DFT results

Q: What does MACE-MPA-0 (machine-learned potential) give for a (11-20) slab of ZrTiNbN3 (P3m1, #156) (thickness t = 9.3 Å)?
A: The E_surf is 2.07 J/m².

Q: What does MACE-MPA-0 (machine-learned potential) give for PdPTe (Cm, #8) (remark: doubtful: it relaxed to a cell whose proportions differ from the given one's by over 8%)?
A: The volume is 20.0 Å³ per atom.

Task: estimate the PBEsol result for Te2TiO6 (P2_1/c, #14) (remark: doubtful).
Answer: conduction-band effective mass 1.30 m_0

Task: estimate the rSCAN result for a (110) slab of GaAlN2 (P4/mmm, #123) (thickness t = 8.3 Å) (remark: doubtful: it includes the strain energy of another functional's geometry).
Answer: E_surf 1.27 J/m²

Task: estimate the HSE06 result for K2AgBi (Cmcm, #63).
Answer: calculated bandgap 1.16 eV

Q: What does PBEsol give for a (0001) slab of Fe2Ni (P-3m1, #164) (thickness t = 12.1 Å)?
A: The density of states within about 0.2 eV of the Fermi energy is 1.172 states/eV per atom, the spin polarization near the Fermi level is -72.35 % and the largest local magnetic moment (spin contribution) is 2.961 Bohr magnetons.

Task: estimate the PW91 result for Cs2HI (P4/mbm, #127) (remark: doubtful: it includes the strain energy of another functional's geometry).
Answer: formation energy from the elements -0.88 eV atom⁻¹

Q: What does PBE give for HfTi3 (P4/mmm, #123)?
A: The formation energy from the elements is 0.09 eV atom⁻¹.

Task: estimate the PBEsol result for a Sb-on-Ta substitution (SbTa) in a sheet of TaSe2 (dopant: Sb, 25%) (remark: doubtful).
Answer: density of states within about 0.4 eV of the Fermi energy 0.457 states/eV per atom

Task: estimate the PBEsol result for a (001) slab of Ta3Ge4Si2 (C222, #21) (thickness t = 6.7 Å).
Answer: E_surf 2.04 J/m²

Task: estimate the PBE result for an As-on-P substitution (AsP) in langasite-type Ba3Zn3P2TeO14 (1/4 substitution).
Answer: energy of substitution 4.01 eV

Q: What does PBEsol give for a (001) slab of rammelsbergite (NiAs2) (thickness t = 8.9 Å)?
A: The density of states within about 0.2 eV of the Fermi energy is 0.489 states/eV per atom.

Q: What does LDA give for a Zn-on-In substitution (ZnIn) (site 2 of 2) in In2GaP3 (P3m1, #156) (1/8 substitution)?
A: The calculated largest energy gap near the Fermi level is 0.565 eV and the calculated gap between the highest occupied and lowest unoccupied levels is 0.000 eV.

Task: estimate the r2SCAN result for a (11-20) slab of α-NiS (P6_3/mmc, #194) (thickness t = 6.8 Å).
Answer: density of states within about 0.4 eV of the Fermi energy 0.937 states/eV per atom

Task: estimate the PBEsol result for TiSiO4 (Cmmm, #65) (remark: doubtful: it includes the strain energy of another functional's geometry).
Answer: formation energy from the elements -2.92 eV atom⁻¹

Task: estimate the rev-vdW-DF2 result for a two-dimensional crystal of Hf2TiS3Se3 (Cm, #8) (number of layers: 2).
Answer: electron affinity (EA) 5.62 eV

Q: What does vdW-DF-C09 give for a Sb-on-S substitution (SbS) in Mg4SSe3 (Pm, #6) (1/4 substitution)?
A: The total spin magnetic moment of the cell is 1 Bohr magnetons and the largest local magnetic moment (spin contribution) is 0.568 Bohr magnetons.

Task: estimate the PBE result for a (110) slab of fcc Cu (thickness t = 3.8 Å) (remark: doubtful: it includes the strain energy of another functional's geometry).
Answer: E_surf 1.52 J/m²
Measurements on Cu (fcc, Fm-3m) find a mean surface energy of 1.75 J/m².

Task: estimate the r2SCAN result for Cd2TiSnO6 (R3).
Answer: volume 12.5 Å³ per atom

Task: estimate the PBEsol result for a neutral O vacancy (next to 3 Mg and 3 Zn) in Mg2ZnO3 (P21/m) (24-atom cell, from the pure elements).
Answer: energy of formation 5.07 eV

Task: estimate the HSE06 result for a sheet of In2Ga4SeS5.
Answer: electron affinity (EA) 3.74 eV

Q: What does r²SCAN+rVV10 give for the (11-20) surface of In2SiS (R3m) (4.3 Å film)?
A: The electron affinity (EA) is 3.65 eV.

Q: What does r²SCAN+D3(BJ) give for a two-dimensional crystal of Sb4SeTe5 (C2/m, #12) (number of layers: 2)?
A: The VBM depth below vacuum is 4.86 eV.

Task: estimate the LDA result for CsRbSnBr6 (F-43m, #216).
Answer: formation energy from the elements -1.58 eV atom⁻¹